DFT results

According to r²SCAN+SOC, MnPd2Ag (P4/mmm) has a mL(Mn) with spins along the c direction of 0.010 μ_B and a Mn orbital moment for magnetization along the a axis of 0.011 μ_B.
At the r²SCAN+SOC level, TiCoNiRh (Pmmm) shows a Ni orbital magnetic moment (spin quantization axis along b) of 0.014 μ_B and a Rh orbital magnetic moment (spin quantization axis along b) of 0.021 μ_B.
According to r²SCAN+SOC, HfFeAs (P4/nmm) has a mL(Hf) with spins along the c direction of -0.012 μ_B, a Hf orbital moment for magnetization along the a axis of -0.009 μ_B and an As orbital moment for magnetization along the a axis of -0.001 μ_B.
At the r²SCAN+SOC level, PdTcI6 (C2/m) shows a Tc orbital magnetic moment (spin quantization axis along b) of 0.170 μ_B and an orbital moment per Tc atom for M ∥ [0.97 0 1] of 0.125 μ_B.
At the r²SCAN+SOC level, TiVSn4 (I4/mcm) shows a mL(Ti) with spins along the c direction of -0.039 μ_B.
At the r²SCAN+SOC level, Mn2Ni9Bi (P4/mmm) shows a mL(Mn) with spins along the c direction of 0.011 μ_B and a Mn orbital moment for magnetization along the a axis of 0.016 μ_B.
According to r²SCAN+SOC, TiFe2Pt9 (P4/mmm) has a Fe orbital moment for magnetization along the a axis of 0.057 μ_B and a mL(Fe) with spins along the c direction of 0.058 μ_B.
At the r²SCAN+SOC level, Hf2Fe3Si (P63/mmc) shows a mL(Hf) with spins along the c direction of -0.039 μ_B, a mL(Si) with spins along the c direction of -0.001 μ_B, a Hf orbital moment for magnetization along the a axis of -0.047 μ_B and a Si orbital moment for magnetization along the a axis of -0.004 μ_B.
At the r²SCAN+SOC level, SrMnO2Br (Cmcm) shows a Mn orbital moment for magnetization along the a axis of -0.001 μ_B.
According to r²SCAN+SOC, ZrCo2 (P63/mmc) has a mL(Zr) with spins along the c direction of -0.023 μ_B and a Zr orbital moment for magnetization along the a axis of -0.022 μ_B.
At the r²SCAN+SOC level, YHfCo2 (P4/mmm) shows a mL(Hf) with spins along the c direction of -0.028 μ_B, an Y orbital moment for magnetization along the a axis of -0.013 μ_B and a Hf orbital moment for magnetization along the a axis of -0.022 μ_B.
At the r²SCAN+SOC level, V3CrCo12 (P4/mmm) shows a mL(Cr) with spins along the c direction of -0.001 μ_B.